We ran transition-state theory on HSE06-D3(BJ)//r²SCAN+rVV10 on the reaction AcOH → OAc* + H* (by O-H scission, opening one of the surface's Si-O bonds; AcOH = acetic acid) on amorphous SiO2 film surface with an areal OH density of 4.1/nm² (1.45 nm² periodic slab, gas held at 10 Pa) (remark: r2SCAN+rVV10 missed its lab check on sticking probabilities; a lower path may exist; one patch of a glass that a learned potential made; the product can fall back, so it assumes a further step that takes 1 s; the slab has a lower form; with estimated vibrations) and found that its log10 of the net turnover frequency in s⁻¹ at 150 °C, neglecting competing reactions is -7.3, its log10 of the net turnover frequency in s⁻¹ at 250 °C, neglecting competing reactions is -6.5, its log10 of the net turnover frequency in s⁻¹ at 350 °C, neglecting competing reactions is -7.6 and its log10 of the net turnover frequency in s⁻¹ at 450 °C, neglecting competing reactions is -8.6.
When the reaction N-H* + MoO2Cl2 → N-MoO2Cl* + HCl at a full inhibitor layer of HCOOH (bound by HCOOH + NH2* → CHO2* + NH3; 4.3 per nm²), less one molecule per cell, on a-Si3N4 with 4.3 NH2/nm² and 4.3 NH/nm² (1.16 nm² periodic slab, gas held at 10 Pa) is calculated with transition-state theory on r²SCAN+rVV10 (remark: not checked against measurements; its edge-sharing tetrahedra may be unusually reactive; one patch of a glass that a learned potential made; the slab has a lower form; with estimated vibrations), the log10 of the net turnover frequency in s⁻¹ at 250 °C, neglecting competing reactions is -0.5, the log10 of the net turnover frequency in s⁻¹ at 400 °C, neglecting competing reactions is -0.3 and the log10 of the net turnover frequency in s⁻¹ at 550 °C, neglecting competing reactions is -0.2.